Calculated properties

CrGe2 [I4/mmm] / r2SCAN / calculated band-gap energy: 0.00 eV
cubic Li2AgSb(100) with an orthorhombic YF3(010) overlayer, lattice match 2 / r2SCAN+rVV10 / work of interfacial separation: 0.443 J m-2 / shortest film–substrate distance: 1.78 Å / interface dipole potential: -0.387 eV
cubic ZrOS(110) with a cubic CuI(110) overlayer / r2SCAN+rVV10 / work of interfacial separation: 0.843 J m-2 / shortest film–substrate distance: 2.20 Å / interface dipole potential: 0.0194 eV
tetragonal MgH2(100) with a pyrite-type RuTe2(100) overlayer / r2SCAN+rVV10 / work of interfacial separation: 1.10 J m-2 / shortest film–substrate distance: 1.64 Å / interface dipole potential: 0.475 eV